Calculated properties

compound	space group	case	theory	remark	result
baddeleyite-type HfO2	-	arsenic interstitial (As_i), charge +3	r²SCAN + T-matrix	not checked against measurements; the defect's scattering is probably a little low; a charged defect's resonance can depend on the cell's size; the host's anharmonic force constants fit less well than usual	lowest resonance frequency in phonon scattering from the phase shifts, including broad resonances 3.0 THz
HBr adsorbed on GaN(10-10), with one NH2 on each top Ga and one H on each top N	-	coverage 1.01 per nm², intact	r²SCAN+rVV10	at best metastable, as a reacted form is lower in r2SCAN+rVV10	closest nonbonded contact between adsorbate Br and surface N 3.10 angstrom; largest Br-H bond length change upon adsorption 0.011 angstrom
cubic MgO	Fm-3m	substitutional technetium impurity at the magnesium site (Tc_Mg), net spin 2 μB at charge +1 and 1 μB at charge 0	HISS	such values missed their lab check	vertical emission energy for radiative electron capture at charge state +1 1.82 eV; vertical absorption energy for exciting an electron from the defect at charge 0 to the conduction band 4.37 eV; vertical transition energy for radiative hole capture, initial charge state 0 3.44 eV; vertical valence-band-to-defect transition energy, initial charge +1 5.99 eV
Cl at a subsurface interstitial site of the Si-terminated C49-TiSi2(021) surface	-	axes a < c < b, 1.2 Cl atoms/nm², most stable site 2.37 to 4.73 Å deep	rev-vdW-DF2	the real surface would probably be partly covered by its own adatoms; metastable, as a structure with a displaced host atom lies over 1 eV lower	Δz of Cl from the topmost clean-surface atoms (positive outward) -5.26 angstrom; shortest d(Cl–Si) 2.13 angstrom; shortest d(Cl–Ti) 2.26 angstrom; Bader charge on Cl -1.03 e